Within DFT (PBEsol), IrFe₂Co₂Ni intermetallic [P2₁] (2 + 2 superlattice) is found to have a mean distance from Co to its 12 nearest neighbours of 2.508 Å and a mean distance from Fe to its 12 nearest neighbours of 2.522 Å.